{"compound": "Zr3Ti2Ga3", "space_group": "P63/mcm", "system": "dilute Ni solute", "method": "r2SCAN", "remark": "it replaces Ga", "heat of solution at saturation [eV]": 0.67, "change of volume [Å³ per solute atom]": -4.5, "solute moment [μB]": 0.3}